Simulation summary

GeC (space group P63/mmc), started as NiAs type by r2SCAN+D3(BJ) => calculated bandgap 0.00 eV